Task: estimate the DFT (PBE) result for a neutral In antisite on the Ga site (InGa) in InGaMgO4 (R3m) (28-atom cell).
Answer: mean outward shift of the defect site's first shell of neighbours 0.126 Å and largest shift of a host atom 0.135 Å

Task: estimate the PBE+D3(BJ) result for a neutral Pb-on-Te antisite (site 4 of 4) in kochkarite (PbBi4Te7) (P-3m1) (36-atom cell).
Answer: mean outward shift of the defect site's first shell of neighbours 0.001 Å and largest shift of a host atom 0.056 Å

Task: estimate the DFT (PBEsol) result for a neutral Sb antisite on the Ta site (SbTa) in TaRuSb (F-43m) (24-atom cell).
Answer: mean outward shift of the defect site's first shell of neighbours 0.024 Å and largest shift of a host atom 0.050 Å

Q: What does DFT (PBEsol) give for a neutral missing O atom (Va_O) (site 4 of 4) in Nb2WVO8 (Cmm2) (24-atom cell) (remark: not the ground state)?
A: The mean outward shift of the defect site's first shell of neighbours is 0.038 Å and the largest shift of a host atom is 0.135 Å.